Computed values

r2SCAN run on wurtzite GaN, defect pair of a Ca-on-Ga substitution and a B-on-Ga substitution (Ca_Ga–B_Ga), spin state with total moment 1 μB for defect charge 0 and 0 μB for defect charge -1 (remark: this method missed its lab check) finished: transition level above valence band (0/-1) = 0.54 eV, transition level below conduction band (0/-1) = 1.82 eV
DD-r²SCAN run on monoclinic ZrO2 (space group P21/c), Al on Zr's site next to Ga on Zr's site, in its lowest form at each charge (remark: its two charges lie on unlike sites or axes; not checked against measurements) finished: transition level above valence band (0/-2) = 1.96 eV, pressure coefficient of the transition level's height above the valence band (0/-2) = 6 meV/GPa, pressure coefficient of the transition level's depth below the conduction band (0/-2) = -4 meV/GPa